Simulation summary

| crystal | space group | experiment | theory | remark | result |
|---|---|---|---|---|---|
| Fe₃Sb(PO₄)₄ | Pm | - | r2SCAN+U | - | volume dependence of the magnetic moment, ∂ln m/∂ln V 0.45; bulk modulus 46.1 GPa |
| NiIr5Ga6 | P2/m | - | r2SCAN | - | optical reflectivity R at 450 nm 44 %; optical reflectivity R at 550 nm 48 %; optical reflectivity R at 633 nm 52 %; optical reflectivity R at 650 nm 53 % |
| SrZnAsH | P4/nmm | - | r2SCAN | - | Bader volume averaged over Sr sites 18.9 Å^3; Bader volume averaged over Zn sites 14.4 Å^3; Bader volume averaged over As sites 30.1 Å^3; Bader volume averaged over H sites 12.1 Å^3 |
| ScPdAu | Cmcm | - | r2SCAN | - | volume-normalised absorption cross-section of a small spherical particle in water over 400–700 nm 19 μm²/μm³; volume-normalised absorption cross-section of a small spherical particle in water over 700–1350 nm 7.0 μm²/μm³ |
| Sr₂Ni₄Ga₃Ge | P-4m2 | - | r2SCAN | - | ε_1 at 633 nm -9.9; ε″(633 nm) 13 |
| BaCaPtGa | Amm2 | - | r2SCAN | - | dip position in the reflection spectrum 670 nm; reflectivity at the dip 46 % |
| MgSb₂Te₄ | C2/m | - | r2SCAN+rVV10 | - | d_NN(Mg–Te) 2.94 Å; d_NN(Sb–Te) 2.98 Å |
| Y₂MnInC | P4/mmm | - | r2SCAN | - | average QTAIM charge of Y 1.63 e; average QTAIM charge of Mn 0.41 e; average QTAIM charge of In -1.61 e; average QTAIM charge of C -2.06 e |
| Ti₄Nb₃Pd | Pmmm | - | r2SCAN | - | elastic shear modulus 24.3 GPa; modulus of elasticity in tension 68.7 GPa; ν 0.41; crystal density 7.08 g cm⁻³; bulk modulus 134 GPa; universal anisotropy 0.61 |
| CdSiAsP | Cc | - | r2SCAN | - | bandgap pressure coefficient α_P -31.6 meV/GPa; calculated V(dE_g/dV) 2.38 eV; calculated a_V (lowest direct gap) 2.38 eV; bulk modulus 75.3 GPa |
| Rb₄SrF₆ | R-3c | - | r2SCAN + spin-orbit coupling | - | valence-band spin splitting Δ_v 0.00 meV; k-linear spin-splitting coefficient of the valence band 0.00 eV Å; spin-splitting energy ΔE (CB) 0.00 meV; spin-splitting coefficient α for conduction electrons 0.00 eV Å |
| FrCuNiF₆ | Imma | - | r2SCAN+U | - | principal EFG component V_zz at the Ni site -1.85 ×10²¹ V/m²; EFG asymmetry (Ni) 0.42; Ni quadrupolar coupling constant C_Q (absolute value) 7.25 MHz; Ni NQR frequency ν_NQR (highest line) 3.73 MHz |
| K₂MnIn₂O₆ | C2/m | - | r2SCAN+U | - | enthalpy of formation -1.9 eV/atom |
| Ca₄Pt₃Ge | Pmm2 | - | r2SCAN | - | average QTAIM charge of Ca 1.38 e; average QTAIM charge of Pt -1.57 e; average QTAIM charge of Ge -0.83 e |
| CrVO4 | P2/c | CrVO4 (CrVO4-type, Cmcm): bulk modulus = 63 GPa; CrVO4 (phase II): pressure slope of the gap = 1.9 meV/GPa (optical absorption) | r2SCAN+U | - | bandgap pressure coefficient α_P -11.0 meV/GPa; calculated V(dE_g/dV) 2.51 eV; calculated a_V (lowest direct gap) 1.27 eV; volume dependence of the magnetic moment, ∂ln m/∂ln V 0.35; bulk modulus 228 GPa |
| Ti₁₂Al₃Sb | Pmmm | - | r2SCAN | - | Bader volume averaged over Ti sites 14.9 Å^3; Bader volume averaged over Al sites 23.4 Å^3; Bader volume averaged over Sb sites 29.0 Å^3 |
| Sn(SO₄)₂ | C2/m | - | r2SCAN+rVV10 | - | electron effective mass at 13° from the c axis 0.51 m_0; m_e* at 13° from the (100) plane normal 0.89 m_0; b-axis electron effective mass 1.5 m_0 |
| CsHgAlF₆ | Imma | - | HSE06 | - | calculated minimum vertical gap between the valence and conduction bands 4.58 eV; calculated energy gap including spin-orbit interaction 4.47 eV; calculated SOC-corrected minimum direct gap 4.47 eV |
| Pt₉ZnGa₂ | P4/mmm | - | r2SCAN | metallic, and in good metals electrons carry most of the heat | bulk-to-shear modulus ratio 2.95; longitudinal sound velocity 4.36 km/s; transverse acoustic velocity 2.11 km/s; average sound velocity 2.37 km/s; Θ_D 287 K; minimum lattice thermal conductivity κ_min 0.79 W/m-K |
| Ag₂Cu₃F₁₀ | P1 | - | r2SCAN+U | - | mean atomic volume 13 Å³/atom |
| Ag2SnGeSe4 | Pmn21 | - | r2SCAN+rVV10 | - | DOS-weighted average of E − E_VBM over occupied Ge 4s states -9.89 eV; Ge 4p orbital occupancy per atom 2.3; Se 4p orbital occupancy per atom 4.6; DOS-weighted average of E − E_VBM over occupied Se 4p states -2.93 eV |
| YbPtAl | Pnma | - | r2SCAN | - | elastic shear modulus 36.8 GPa; modulus of elasticity in tension 98.8 GPa; ν 0.34; crystal density 11.3 g cm⁻³; bulk modulus 105 GPa; universal anisotropy 0.52 |
| Y₆P₅S | C2/m | - | r2SCAN | - | K_0 92 GPa |
| Pd₅Ag₄Zn | P4/mmm | - | r2SCAN | - | ε_2^inter(3 eV) 9.9; ε_2^inter(5 eV) 4.6 |
| Sr₅Ag₂O₈ | I4/mmm | - | r2SCAN | - | energy separation between the two highest valence bands 0.00 eV |
| Ba₂SnN₂ | Cmce | - | r2SCAN | - | Fermi-level density of states g(E_F) in the presence of SOC 0.07 per eV per atom |
| Y₂Zn₁₆Ga | R3m | - | r2SCAN | - | resistivity × MFP, worst axis 23.5 ×10⁻¹⁶ Ω m² |
| Eu₂CuGe₄O₁₂ | P-1 | - | r2SCAN+U | - | enthalpy of formation -2.2 eV/atom |
| Ca₈P₅Se | I-4 | - | r2SCAN | - | Fermi-level DOS projected onto Ca 3d orbitals (per eV per Ca atom) 0.17; Fermi-level DOS projected onto P 3p orbitals (per eV per P atom) 1.01; Fermi-level DOS projected onto Se 4p orbitals (per eV per Se atom) 0.12 |
| Rb₂SnI₃Br | Immm | - | r2SCAN+rVV10 | - | conduction-band density-of-states effective mass 0.91 m_0; N_c at 300 K 2.2e+19 cm⁻³; energy separation to the next conduction band 0.17 eV; hole effective mass m_p* 0.13 m_0; hole DOS effective mass 0.53 m_0; VB effective density of states at 300 K 9.6e+18 cm⁻³ |
| MgHf₂Zr₂ | C2/c | - | r2SCAN | - | principal EFG component V_zz at the Mg site 1.25 ×10²¹ V/m²; EFG asymmetry (Mg) 0.19; Mg quadrupolar coupling constant C_Q (absolute value) 6.04 MHz; Mg NQR frequency ν_NQR (highest line) 1.80 MHz; principal EFG component V_zz at the Hf site -9.92 ×10²¹ V/m²; EFG asymmetry (Hf) 0.99 |
| Ni₆IrZn | P4/mmm | - | r2SCAN | - | ε_2^inter(0.5 eV) 64; ε_2^inter(0.75 eV) 60; ε_2^inter(1 eV) 69; ε_2^inter(1.25 eV) 49; ε_2^inter(1.5 eV) 37; ε_2^inter(2 eV) 25 |